GGA-PBEsol gives CsRbAuCl (space group F-43m) an electron effective mass of 0.44 m_0.

GGA-PBEsol gives InGa2Al2P5 (space group I-4m2) an electron effective mass of 0.29 m_0.

HSE predicts that BaSnWO6 (space group P312) has an electron effective mass of 0.70 m_0.

HSE predicts that RbBeP (space group P-6m2) has an electron effective mass of 0.32 m_0.

LDA predicts that CdSn2I6 (space group C2/m) has an electron effective mass of 0.44 m_0.

LDA predicts that GaSc2Al3N6 (space group P3m1) has an electron effective mass of 0.44 m_0.

r2SCAN+D3(BJ)-ATM predicts that Sr4SbCl5 (space group Immm) has an electron effective mass of 0.43 m_0.

SCAN+rVV10 predicts that Zn2PbSeS3 (space group Cm) has an electron effective mass of 0.13 m_0.

LDA gives ZnSiN2 (space group I-42d) an electron effective mass of 0.38 m_0.

r2SCAN+D4 predicts that KRb3Ag2Sb2 (space group Pm) has an electron effective mass of 0.42 m_0.

GGA-PBEsol gives RbTlO2 (space group R3m) an electron effective mass of 0.28 m_0.

HSE06+D3(BJ) gives Hf2GeS4Se2 (space group Cm) an electron effective mass of 0.52 m_0.

HSE predicts that CaAgSb (space group F-43m) has an electron effective mass of 0.37 m_0.

r²SCAN predicts that YAgS2 (space group C2/m) has an electron effective mass of 0.81 m_0.

GGA-PBEsol gives Ba4H4IBr3 (space group I4mm) an electron effective mass of 0.50 m_0.

GGA-PBEsol predicts that Al3GaO4 (space group C2) (remark: doubtful) has an electron effective mass of 0.86 m_0.